{"formula": "the reaction NH* → H* + N* on Ni-terminated δ-Ni2Si(100) (axes b < a < c)", "xc": "rev-vdW-DF2", "remark": "this method missed its lab check", "transition-state energy relative to the adsorbed reactant [eV]": 1.45}
{"formula": "bare tungsten(110)", "case": "reaction HfCp(OMe)3 → C8H13HfO3* + H* (by C-H scission; HfCp(OMe)3 = (cyclopentadienyl)trimethoxohafnium) at a full inhibitor layer of acetic acid (bound by AcOH → C2H3O2* + ½ H2; 7.4 per nm²), 1.48 nm² cell", "xc": "r²SCAN+rVV10", "remark": "the inhibitors move aside, over an unknown barrier", "reacting C-H distance at the transition state [angstrom]": 1.88, "reacting H-W distance at the transition state [angstrom]": 1.84, "reacting C-W distance at the transition state [angstrom]": 3.21}
{"formula": "gas-phase dissociation GaMe2Cl⁺ → GaMeCl⁺ + CH3", "xc": "ωB97M-V//ωB97X-D3(BJ)", "remark": "not checked against measurements", "energy of dissociation at 0 K [eV]": 0.75}
{"formula": "amorphous InGaZnO4 of low density (5.24 g/cm³)", "case": "O atom (neighbours Ga at 1.85 Å (which has 3 O), Ga at 1.91 Å (4 O), In at 2.40 Å (5 O); 2.74 Å from the defect) at an O vacancy holding one H (charge 0; as H on metal; the missing O was bonded to 2 Ga and 1 Zn; nearest metals Ga at 1.7 Å, Ga at 1.8 Å, Zn at 3.1 Å, Zn at 3.4 Å and In at 3.8 Å)", "xc": "LAK on r²SCAN geometries", "remark": "a learned potential made the glass; this form is never the stable one in HSE06", "Ns↑ − Ns↓ in the atom's PAW sphere [electrons]": 0.006, "p-projected spin density integrated over the atomic PAW sphere [electrons]": 0.067}
{"formula": "supported cluster of 3 aluminum atoms on bare β-Mo2N(001)", "case": "lowest flat-lying form", "xc": "GGA-PBEsol", "r_min(Al-Al) within the cluster [angstrom]": 2.89, "minimum distance to surface N atoms [angstrom]": 1.93, "overall charge state of the cluster from Bader charge analysis [e]": 1.81, "net spin magnetisation of the cluster by Hirshfeld partitioning [μB]": 0.0, "cluster adhesion energy referenced to the unrelaxed gas-phase cluster in its supported shape (positive means bound) [eV]": 9.20}
{"formula": "aqueous cleavage of the B-N bond of B(OH)2-NHBH2 (a cluster model of boron nitride) by water (helped by H3PO4)", "case": "3 further explicit waters, etchant at 1 mol/L, an alternative to the lowest path found, associative path", "xc": "ωB97M-V/SMD//B3LYP-D4", "remark": "this method missed its lab check", "ΔG‡(25 °C, largest rise from reactants or any earlier minimum) [kJ mol⁻¹]": 88.3}
{"formula": "methyl-functionalized amorphous SiO2 (model of SiOCH) with 2.8 Si-CH3/nm² and 1.4 OH/nm²", "case": "reaction OH* + AcOH → OAc* + H2O (AcOH = acetic acid), 1.45 nm² cell, gas at 10 Pa", "xc": "transition-state theory on optB88-vdW//r²SCAN+rVV10", "remark": "r2SCAN+rVV10 missed its lab check on sticking probabilities; a lower, reacted state exists; one patch of a glass that a learned potential made; the slab may have a lower form", "log10 of net reaction events per site per second at 150 °C, disregarding competing reactions": -0.7, "log10 of net reaction events per site per second at 250 °C, disregarding competing reactions": -0.8, "log10 of net reaction events per site per second at 350 °C, disregarding competing reactions": -0.8, "log10 of net reaction events per site per second at 450 °C, disregarding competing reactions": -0.9}
{"formula": "polar orthorhombic (Pca21) ZrO2 with Ce on 6.25% of the cation sites", "case": "(111) film at +2% biaxial strain, one quasi-random Zr30Ce2O64 cell, uniform polarization reversal with the polar and spacer layers swapping roles", "xc": "r²SCAN", "remark": "not checked against measurements", "ferroelectric switching energy barrier [meV per formula unit]": 19.4, "energy difference between the reversed and initial states at fixed dopant positions [meV per formula unit]": 0.0, "half the switched polarization along c [μC/cm2]": 42.6}
{"formula": "monoclinic HfO2", "sg": "P21/c", "case": "W on Hf's site, charge +1, spin 1/2, about C1 symmetry, nucleus: Hf with 7 O at 2.03 to 2.24 Å, 3.3 Å from the atom with the most spin", "xc": "DD-PBE0 on HSE06 geometries", "Voronoi atomic spin population ρ [electrons]": 0.001}
{"formula": "alpha-aluminum(III) oxide", "sg": "R-3c, No. 167", "case": "defect pair of a vacancy on the oxygen sublattice and nitrogen on the oxygen site, charge 0, spin 1/2, about C1 symmetry, nucleus: O with 4 Al at 1.85 to 1.97 Å, 3.26 Å from the atom with the most spin", "xc": "HSE06", "¹⁷O A-tensor eigenvalue of smallest magnitude [MHz]": -11.3, "principal component of A(¹⁷O) with the second-largest magnitude [MHz]": -11.3, "largest-magnitude principal value of the ¹⁷O hyperfine tensor [MHz]": -20.2, "core contribution to the ¹⁷O Fermi contact term [MHz]": 2.03}
{"formula": "the gas-phase reaction TiF4(NMe3) → TiF4 + NMe3", "xc": "r²SCAN-D4//PBE0-D3(BJ)", "remark": "not checked against measurements", "bond dissociation enthalpy (BDE) at 298 K [kJ mol⁻¹]": 91.7}
{"formula": "zirconium trialuminide(101) surface", "sg": "I4/mmm, No. 139", "case": "outer planes as cut: Al/Al/Al/Al at depths of 0.0/0.5/1.0/1.5 Å, number 1 by rising energy of 2 such terminations, which differ deeper down, axes: 4.0 × 4.0 × 17.3 Å", "xc": "optB88-vdW//rev-vdW-DF2", "remark": "not checked against measurements", "E_surf (at mid-range chemical potentials) [J/m^2]": 1.58}
{"formula": "titanium(III) nitride", "sg": "Fm-3m, No. 225", "case": "surface step with line direction [011] on the (100) plane, unreconstructed, one layer high, from the vicinal (3 -1 1) surface with terraces 4.5 Å wide, lowest-energy edge termination in PBEsol at midway chemical potentials, whose least coordinated atom is N with 3 neighbours, with 0.5 more N atoms per period than the crystal and its terraces would have, for the N atom with 3 neighbours within 2.53 Å", "xc": "GGA-PBEsol", "outward displacement from the bulk position normal to the vicinal surface [angstrom]": -0.19, "mean signed deviation of bond lengths from their bulk values [%]": -8.8}
{"formula": "Rh(c-CCHCHCHCH)(C2H4)2 adsorbate on the (111) facet of Rh", "xc": "RPBE//rev-vdW-DF2", "remark": "the same calculation in rev-vdW-DF2 missed its lab check", "formation energy referenced to solid Rh and gas-phase CH4 and H2 [eV]": 11.08}
{"formula": "solid Ta(C5H10N)5 (C5H10N has SMILES C1CC[N-]CC1)", "case": "molecular crystal, space group P21/c, 4 formula units per primitive cell", "xc": "rev-vdW-DF2", "ρ_calc [g cm⁻³]": 1.515, "cell edge length parallel to the unique axis [angstrom]": 10.092}
{"formula": "diamond cubic elemental silicon", "sg": "Fd-3m, No. 227", "case": "defect pair of manganese in an interstitial position and a boron substitutional, charge 0, spin 2, about Cs symmetry, nucleus: Si with 4 Si at 2.35 to 2.42 Å and 1 Mn at 2.81 Å, 2.81 Å from the atom with the most spin, mean of 2 alike", "xc": "HSE06", "Voronoi atomic spin population ρ [electrons]": -0.018, "Ns↑ − Ns↓ in the atom's PAW sphere [electrons]": 0.002, "p-projected spin magnetization within the atom's PAW sphere [electrons]": -0.008, "d contribution to the site's PAW-sphere spin magnetisation [electrons]": 0.002}